- AlInO3 (space group P6_3/mmc), neutral In vacancy defect, 30-atom cell, from the pure elements: LDA (remark: doubtful: it includes the strain energy of another functional's geometry) energy of formation 9.3 eV
- O3Pb2Sn (space group P2_1/m), neutral Cu in an interstitial position, 24-atom cell: PBE (remark: doubtful) total spin moment per cell 0.000 Bohr magnetons, largest on-site spin moment 0.000 Bohr magnetons
- niobium metal, (110) film, about 12 Å thick, with V for the outermost Nb: PBEsol D(E) averaged from about 0.2 eV below to about 0.2 eV above EF 1.439 states/eV per atom, spin polarization near the Fermi level -13.89 %, largest on-site spin moment 1.068 Bohr magnetons
- Al3GaSb4 (space group P-43m): PBE+D3(BJ) Hill shear modulus 29.59 GPa, modulus of elasticity (Hill average) 74.98 GPa, enthalpy of mixing ΔH_mix from the F-43m end members GaSb and AlSb 2.477 meV per atom, Hill-averaged Poisson ratio 0.267, theoretical Vickers hardness (Hv, empirical model) 4.467 GPa, isotropic aggregate VP 4.523 km/s